When one impact of a neutral 50 eV Ar atom on reconstructed adsorbate-free β-Si3N4(0001) (perpendicular impact on a slab at 0 K, lateral offsets of 1.78 Å from N lying 0.8 Å below the uppermost host atom and 0.46 Å from Si lying 1.9 Å below it, depth negative above that atom) is calculated with r2SCAN molecular dynamics (remark: one trajectory, not a mean), the increase in potential energy at t = 26.7 fs is 23.35 eV, the increase in potential energy at t = 40.5 fs is 27.52 eV, the increase in potential energy at t = 87.9 fs is 30.11 eV, the increase in potential energy at t = 126 fs is 21.52 eV, the increase in potential energy at t = 142.7 fs is 20.44 eV and the increase in potential energy at t = 176.4 fs is 18.30 eV. When the complex formed by a Ca dopant on an Al site and a N vacancy in wurtzite aluminum nitride (charge +1, spin 1/2, about Cs symmetry, nucleus: N with 4 Al at 1.85 to 1.91 Å, 1.85 Å from the atom with the most spin, mean of 2 alike) is calculated with r2SCAN on HSE06 geometries, the ¹⁴N nuclear quadrupole coupling constant is 0.45 MHz and the N↑ − N↓ in the atom's Voronoi cell is 0.037 electrons. When the gas-phase reaction NbH2Cl3 + H2 → NbH3Cl2 + HCl is calculated with PW6B95-D3(BJ)//ωB97X-D3(BJ) (remark: the same calculation in ωB97M-V missed its lab check on activation energies; the saddle lies below the separated products), the activation enthalpy at 298 K relative to the separated reactants on the singlet surface is 119.6 kJ mol⁻¹. When interstitial H in amorphous In-Ga-Sn-Zn oxide (In:Ga:Sn:Zn = 2:1:1:2) (18 sampled sites that can trap electrons, Fermi level at the conduction band minimum) is calculated with HISS (remark: a learned potential made the glass; not checked against measurements), the percentage of sites with q = +1 as the lowest-energy charge state is 89 % and the percentage of sites with q = -1 as the lowest-energy charge state is 11 %. We ran r2SCAN on HSE06 geometries on the complex formed by a La dopant on a Zr site and a Ta dopant on a Hf site in HZO [Pc] (polar orthorhombic phase, Hf and Zr in alternate (001) planes, charge +1, spin 1/2, about C1 symmetry, nucleus: La with 8 O at 2.29 to 2.88 Å, part of the defect, 2.32 Å from the atom with the most spin) (remark: a lower, rearranged state exists) and found that its N↑ − N↓ in the atom's Voronoi cell is 0.033 electrons. We ran RPBE ΔSCF on r2SCAN+rVV10 geometries on an O atom (in C3NiO3; bonded to C; O-C 1.14 Å) of the adsorbed product of the step Ni(CO)4 → Ni(CO)3* + CO* on pristine rhodium (111) substrate (at a coverage of 1.01/nm²) (remark: its lab check passed, but had no case like this; the product may have lower forms; a charge-transfer final state, so the main line may lie higher) and found that its EB(O 1s) (EF = 0, calibrated to one experimental line) is 532.52 eV. When wurtzite-structure ZnS with 50% of its cation sites occupied by Cd (zero stress, single Zn24Cd24S48 SQS, homogeneous polarization switching via the nonpolar h-BN-like phase) is calculated with HSE06 on r2SCAN+rVV10 geometries (remark: not checked against measurements), the switching barrier Eb is 265.9 meV per formula unit. We ran RPBE on rescaled r2SCAN geometries on a suspended (010)-oriented film, 3 nm in thickness, of nickel monosilicide [Pnma] (18 atomic planes, ordered array of 3.5 H adatoms per nm² on the upper surface) (remark: this method missed its lab check on elements' work functions) and found that its work function Φ averaged over both faces is 4.63 eV. When Si on B's site next to a vacancy of B in h-BN [P63/mmc] (at the measured lattice, charge -3, spin 1/2, about C1 symmetry, nucleus: N with 3 B at 1.44 to 1.47 Å, 3.27 Å from the atom with the most spin) is calculated with HSE, the integrated p spin density inside the atomic PAW sphere is 0.014 electrons. When C on O's site in hexagonal La2O3 [P-3m1] (net spin 1 μB at charge +5 and 0 μB at charge +4, in a metastable form at charge +4) is calculated with r²SCAN (remark: one charge is never the lowest (negative U); an unsure charge correction; such energies were too low in their lab check), the classical (Franck-Condon) emission energy for radiative electron capture at charge +5 is 1.12 eV and the E_abs for electron photoemission to the conduction band from q = +4 (vertical) is 4.02 eV. We ran B3LYP-D4/C-PCM with no outer waters on [Hf(C6H5O7)(H2O)5]+ in water (square antiprismatic, singlet, ligand bound by 1 alcohol O and 2 carboxyl O, protonated at carboxyl O; ligand, in any protonation state: citrate) and found that its bond length from Hf to the ligand's alcohol O is 2.061 Å, its Hf–O(carboxy) bond length, shortest is 2.130 Å, its d_max(Hf–O_carboxyl) is 2.169 Å, its shortest Hf–OH2 bond length is 2.258 Å and its longest Hf–OH2 bond length is 2.354 Å. We ran r²SCAN on missing O atom with H added, near the boundary of amorphous SiO2 on amorphous InGaZnO4 (5.6 Å from interface 2 on the amorphous SiO2 side) (remark: one site in one model; the passivant doesn't stay bonded at the defect; this method missed its lab check) and found that its d(O-H), q = +3 is 0.999 Å, its harmonic O-H bond-stretching frequency, q = +3 is 3137 cm-1, its anharmonic O–H stretching frequency, charge state +3 is 2794 cm-1, its harmonic O–²H stretching frequency, charge state +3 is 2284 cm-1 and its anharmonic O-D LVM wavenumber, q = +3 is 2106 cm-1. We ran r2SCAN ΔSCF on r2SCAN+rVV10 geometries on a C atom (bonded to H and 2 C; one of 4 alike) of intact adsorbed benzotriazole on pristine copper (111) substrate (at a coverage of 1.14/nm²) (remark: not checked against measurements) and found that its core-level C 1s binding-energy shift (relative to C bonded to H and 2 C in gaseous benzotriazole, a mean over 4 such atoms, after adding the adsorbate-free surface's work function) is -1.25 eV, its initial-state part of the C 1s shift (relative to C bonded to H and 2 C in gaseous benzotriazole, a mean over 4 such atoms, after adding the adsorbate-free surface's work function) is 1.51 eV and its final-state (screening) part of the C 1s shift (relative to C bonded to H and 2 C in gaseous benzotriazole, a mean over 4 such atoms, after adding the adsorbate-free surface's work function) is -2.76 eV. When surface reaction SiH3N(CH3)2* → N(CH3)2* + SiH3* over Si-terminated tetragonal MoSi2(112) pre-covered by 16.9 Si atoms per square nanometre (in-plane cell area 1.24 nm²) is calculated with harmonic transition-state theory on optB88-vdW//rev-vdW-DF2 (remark: the same calculation in rev-vdW-DF2 missed its lab check on clean surfaces' barriers; the layer has a lower arrangement that the search missed; the surface itself rearranges; the layer rearranges into a lower form than its reference; may be too fast, as any rise to the separated fragments isn't counted), the log10 of the reactive sticking coefficient at 300 °C is 0.0. When the aqueous cleavage of the Si-O bond of Si(OH)3-OAs(OH)2 (a cluster model of arsenic-doped oxide) by two HF (associative route in 1 M pre-associated etchant with 3 extra explicit solvent waters) is calculated with ωB97M-V/C-PCM//B3LYP-D4 (remark: this method missed its lab check), the product-complex free energy at 25 °C, referenced to the free reactants is 6.4 kJ mol⁻¹. We ran r²SCAN on As-site-doped InAs (F-43m) with 5.6×10²⁰ Cl atoms per cm³ (3.12% of that sublattice) (periodic array of neutral dopants, at the undoped r2SCAN+rVV10 lattice, site symmetry mm2, no spin-orbit coupling) (remark: not checked against measurements; the host is distorted throughout the cell) and found that its CB velocity ratio (doped/undoped, corrected for zone folding, at the EF expected for 1 e⁻ per dopant) is 0.83, its unfolded conduction band (CB) weight at the Fermi level for an electron density equal to the dopant density is 75 %, its proportion of conduction-band wavefunction weight on Cl sites at EF assuming one electron per dopant is 0.4 % and its projected weight of the undoped conduction band on the atom to be replaced, at the level one electron per dopant would reach is 1.1 %. We ran r2SCAN+rVV10 on a cluster of 6 Sn atoms on a 4H-SiC(0001) surface whose top-layer Si atoms are each terminated by a single H (most stable three-dimensional or standing geometry) and found that its d_min(Sn-Sn) in the cluster is 2.86 Å, its d_min to surface H is 2.93 Å, its Bader charge transfer from the cluster to the support (positive when the cluster loses electrons) is 0.04 e, its cluster-projected net spin moment, Hirshfeld scheme is 0.0 Bohr magnetons and its E_adh (vs. isolated cluster at its as-adsorbed geometry, positive if bound) is 0.45 eV. We ran r2SCAN ΔSCF on r2SCAN+rVV10 geometries on an O atom (in ClMoO2; bonded to Mo) of reacted MoO2Cl2 (split into ClMoO2 (on O and Zn) and Cl (on Zn)) on bare w-ZnO(10-10) (at a coverage of 0.75/nm²) (remark: not checked against measurements; other products may be lower) and found that its O 1s BE shift (reference: O attached to Mo in MoO2Cl2 vapor) is -2.55 eV, its initial-state contribution to the oxygen 1s chemical shift from oxygen bonded to molybdenum in MoO2Cl2 vapour is -1.02 eV and its final-state effect on the O 1s core-electron binding energy shift from O bonded to Mo in gaseous MoO2Cl2 is -1.53 eV. When a Zn atom (bonded to 5 O; 3.06 Å from the defect) at interstitial H (charge -1; as H on metal; nearest metals Zn at 1.6 Å, In at 2.2 Å, Zn at 2.4 Å, Zn at 3.1 Å and In at 3.3 Å) in amorphous indium-zinc oxide (1:2 In:Zn) is calculated with HSE06 on r2SCAN geometries (remark: such values missed their lab check; a learned potential made the glass; usually not the lowest form at this charge), the C_Q(⁶⁷Zn) is 17.1 MHz. When TS2 for aqueous Si–O hydrolysis of Si(OSiH3)(OH)2-OSiH3 (SiO2 cluster model) by H2O (4 further explicit waters, in pure water, associative path; at this point: 2 H transfers) is calculated with B3LYP-D4/C-PCM, the length of the Si–O bond to the leaving group is 1.758 Å and the magnitude of the imaginary vibrational frequency is 438 cm-1. When gaseous PtBr4 (name: platinum tetrabromide) is calculated with binary-encounter-Bethe (BEB) theory on G0W0 levels//ωB97X-D3(BJ) (remark: not checked against measurements; a ground state's spin is unsure), the total ionisation cross section σ_ion for 10 eV electrons is 0.0367 Å², the total ionisation cross section σ_ion for 12 eV electrons is 1.52 Å², the total ionisation cross section σ_ion for 15 eV electrons is 5.45 Å², the total ionisation cross section σ_ion for 20 eV electrons is 11.4 Å², the total ionisation cross section σ_ion for 30 eV electrons is 18.4 Å² and the total ionisation cross section σ_ion for 50 eV electrons is 23.2 Å². We ran HSE on a C dopant on an O site in bixbyite indium(III) oxide (charge +3, spin 1/2, about C1 symmetry, nucleus: In with 5 O at 2.09 to 2.14 Å, 3.64 Å from the atom with the most spin) (remark: this charge is never the stable one) and found that its ¹¹⁵In nuclear quadrupole coupling constant is 227 MHz, its η is 0.36, its N↑ − N↓ in the atom's Voronoi cell is 0.003 electrons and its atomic s spin population ρs (PAW sphere) is 0.002 electrons. We ran HSE on a C dopant on an Al site in Al2SbAs [P-4m2] (ordered alloy) and found that its nearest-neighbour C–As distance, charge state +1 is 2.13 Å, its off-centre displacement of the C atom at charge +1 is 0.03 Å, its nearest-neighbour C–As distance, charge state 0 is 2.19 Å, its off-centre displacement of the C atom at charge 0 is 0.03 Å, its nearest-neighbour C–As distance, charge state -1 is 2.28 Å and its off-centre displacement of the C atom at charge -1 is 0.02 Å. When the aqueous equilibrium [CeF4(H2O)3]⁻ ⇌ [CeF4(OH)(H2O)]²⁻ + H2O + H⁺ is calculated with ωB97M-V/SMD//B3LYP-D4 with no outer waters and a literature proton hydration energy (remark: this method missed its lab check; the method's mean absolute error on like measurements is 4.1 log units), the −log Ka at 25 °C is 13.1 and the standard reaction Gibbs energy at 25 °C is 74.9 kJ mol⁻¹.